Calculated properties

Within r2SCAN, BeYKF<sub>6</sub> in #11 (300 K) is found to have a lattice contribution to the thermal conductivity along b within one grain of size 100 nm of 1.7 W m-1 K-1 and an intragrain lattice thermal conductivity along c for a grain size of 100 nm of 1.1 W m-1 K-1.

Pd<sub>3</sub>Cr in #139 was studied in r2SCAN + SOC, where its m<sub>L</sub>(Cr) with spins along the c direction equals 0.010 μ_B and its orbital moment μ<sub>L</sub> of Cr with magnetisation parallel to [110] equals 0.022 μ_B.